We ran HSE06-D3//r²SCAN+rVV10 on ClF3 bound to hydroxylated bixbyite-phase Y2O3(111), areal density of bridging OH 3.1/nm² (molecular adsorption, coverage 0.52 nm⁻²) (remark: not checked against measurements; at best metastable, as a reacted form is lower in r2SCAN+rVV10) and found that its adsorbate binding energy Eb (more negative = stronger binding) is -2.13 eV.

When an O atom (bonded to 1 H at 0.97 Å, 2 Hf at 2.16 to 2.27 Å and 1 Zn at 2.19 Å; bonded to the added H; 1.0 Å into the amorphous HfO2 from the interface) at an O vacancy with added 2 H (charge +4; 0.7 Å into the amorphous HfO2 from the interface) in a stack of amorphous HfO2/amorphous In3GaZn2O8 heterostructure is calculated with r²SCAN ΔSCF on HSE06 geometries (remark: atoms' shifts narrowly missed their lab check; one small model of the interface; includes a wider rearrangement of the stack; the passivant doesn't stay bonded at the defect), the O 1s binding energy shift relative to the average inside the defect-free amorphous HfO2 is 2.15 eV.

We ran B3LYP-D4/C-PCM on the aqueous cleavage of the Si-O bond of Si(OH)3-OC(O)CH3 (a cluster model of deposited SiO2) by water (3 further explicit waters, in pure water, associative path) (remark: this method missed its lab check; rough, as its top isn't a saddle) and found that its Gibbs free energy increase at 25 °C between the two points that define the ωB97M-V barrier is 34.0 kJ/mol.

When the reaction AlH(acac)* → AlH* + acac* on Al/Cu-terminated η2-CuAl(001) (axes b < c < a) (acac: acetylacetonate) is calculated with harmonic transition-state theory on RPBE//rev-vdW-DF2 (remark: a much lower path may exist; DFT didn't follow the whole path), the log10 of the forward rate constant in s⁻¹ at 200 °C is 1.6, the log10 of the forward rate constant in s⁻¹ at 300 °C is 3.9, the log10 of the forward rate constant in s⁻¹ at 400 °C is 5.6 and the log10 of the reverse rate constant in s⁻¹ at 300 °C, per site at unit coverages is 5.6.